r²SCAN+rVV10//rev-vdW-DF2 predicts that atomic O on Si-precovered Mo(321) (16.2 Si/nm²) (supercell area of 1.11 nm²) (remark: the same calculation in rev-vdW-DF2 missed its lab check on clean surfaces) has an energy of formation from H<sub>2</sub>O(g) and H<sub>2</sub>(g) of -1.16 eV and a change in E<sub>ads</sub> with respect to the pristine surface (positive = less strongly bound) of 0.79 eV. r²SCAN on HSE06 geometries gives the Ti interstitial (Ti<sub>i</sub>) in wurtzite GaN (charge +3, spin 1/2, about Cs symmetry, nucleus: Ga with 4 N at 1.91 to 2.01 Å, 2.81 Å from the atom with the most spin) a ⁶⁹Ga nuclear quadrupole coupling eQV_zz/h of 24.4 MHz and a spin density integrated over the atom's Voronoi cell of 0.006 electrons.